Relaxed structures from a DFT study of the reaction HCOOH* → HCO* + OH* on Mo(110) precovered with 5.3 I per nm²

They can include metastable forms and reference structures, such as a clean host or a free molecule. Learned potentials proposed many of the starting structures, and made any amorphous part.

A slab (I6Mo64), relaxed in rev-vdW-DF2 with the first 32 atoms held:
70
Lattice="10.9074 0 0 -3.6358 10.2836 0 0 0 22.5" pbc="T T F"
Mo 0 0 6
Mo 2.727 0 6
Mo 5.454 0 6
Mo 8.181 0 6
Mo -0.909 2.571 6
Mo 1.818 2.571 6
Mo 4.545 2.571 6
Mo 7.272 2.571 6
Mo -1.818 5.142 6
Mo 0.909 5.142 6
Mo 3.636 5.142 6
Mo 6.363 5.142 6
Mo -2.727 7.713 6
Mo 0 7.713 6
Mo 2.727 7.713 6
Mo 5.454 7.713 6
Mo 0.909 1.285 8.226
Mo 3.636 1.285 8.226
Mo 6.363 1.285 8.226
Mo 9.089 1.285 8.226
Mo 0 3.856 8.226
Mo 2.727 3.856 8.226
Mo 5.454 3.856 8.226
Mo 8.181 3.856 8.226
Mo -0.909 6.427 8.226
Mo 1.818 6.427 8.226
Mo 4.545 6.427 8.226
Mo 7.272 6.427 8.226
Mo -1.818 8.998 8.226
Mo 0.909 8.998 8.226
Mo 3.636 8.998 8.226
Mo 6.363 8.998 8.226
Mo 8.196 0.012 10.431
Mo 4.539 2.587 10.444
Mo 6.364 5.136 10.447
Mo -1.816 5.158 10.429
Mo 1.813 2.567 10.478
Mo 7.271 2.576 10.453
Mo 9.997 2.567 10.469
Mo 0.914 5.119 10.45
Mo 3.64 5.146 10.479
Mo -0.008 7.722 10.488
Mo 2.723 7.718 10.458
Mo 5.456 7.717 10.461
Mo 8.17 7.712 10.46
Mo -0.903 10.28 10.477
Mo 1.805 10.27 10.458
Mo 7.277 10.266 10.466
Mo 9.148 1.233 12.624
Mo 0.883 1.328 12.644
Mo 3.678 1.281 12.59
Mo 6.366 1.317 12.591
Mo 5.471 3.825 12.593
Mo -0.071 3.927 12.598
Mo 8.16 3.876 12.64
Mo -0.882 6.41 12.605
Mo 1.783 6.444 12.592
Mo 4.54 6.39 12.627
Mo 7.325 6.39 12.6
Mo 3.654 8.97 12.585
Mo 6.282 9.041 12.639
Mo 2.718 3.857 12.729
Mo -1.819 8.987 12.691
Mo 0.907 8.992 12.735
I 7.816 2.165 14.927
I 2.521 7.927 14.928
I 0.955 3.021 14.983
I 4.482 4.653 15.019
I 7.368 7.936 14.958
I -0.43 10.195 14.975
